| Compound | Symmetry | Method | Result |
|---|---|---|---|
| rhombohedral TlErSe₂ | R3̄m | r2SCAN+rVV10 | atomic volume 28 A^3/atom |
| hexagonal Zr₅Ga | P6̄2m | r2SCAN | bandwidth of hyperbolic dispersion 0.00 eV; average interband ε₂ between 800 and 2500 nm 54 |
| tetragonal LaNi₄P₃ | P4/mmm | r2SCAN | imaginary dielectric function ε2 (interband only) at 3 eV 7.7; imaginary dielectric function ε2 (interband only) at 5 eV 8.6 |
| cubic Ta₄Co₂C | Fd3̄m | r2SCAN with spin–orbit coupling | total spin magnetisation (μ₀M_spin) 0.39 T |
| hexagonal CePuH₂Br₄ | P6̄m2 | r2SCAN+rVV10 | total magnetic moment per atom 0.8 μB/atom |
| tetragonal TiFe₂Ni | P4/mmm | r2SCAN | principal component of the electric field gradient at the titanium site -0.70 ×10²¹ V/m²; EFG asymmetry parameter η at the Ti site 0.00; Ti quadrupolar coupling constant CQ (absolute value) 4.19 MHz; Ti NQR frequency ν_NQR (highest line) 0.899 MHz; principal component of the electric field gradient at the iron site -3.00 ×10²¹ V/m²; EFG asymmetry parameter η at the Fe site 0.49 |
| tetragonal Nb₂Ir₂In | P4/mbm | r2SCAN | absorption cross section per unit volume of a small sphere in water from 400 to 700 nm 9.2 μm²/μm³; absorption cross section per unit volume of a small sphere in water from 700 to 1350 nm 3.4 μm²/μm³ |
| SrMgSn(PO4)2 | P-1 | r2SCAN | tin 5s occupation number per atom 1.6; occupied Sn 5s band center relative to the valence band maximum -3.61 eV; tin 5p occupation number per atom 1.2; occupied Sn 5p band center relative to the valence band maximum -3.25 eV; phosphorus 3p occupation number per atom 1.0; occupied P 3p band center relative to the valence band maximum -5.67 eV |